Crystal, System, Functional, Remark, Change in zero-point energy on sublimation [kJ/mol]
solid Mg(thf)(C5H5)2, "molecular crystal, space group C2/c, Z = 2 in the primitive cell", rev-vdW-DF2, this method missed its lab check on differences between like compounds, -6.3
solid Cr(C12H18)(CO)3 (C12H18 has SMILES Cc1c(C)c(C)c(C)c(C)c1C), "molecular crystal, space group Pbca, 8 formula units per primitive cell", rev-vdW-DF2, this method missed its lab check on differences between like compounds, -3.4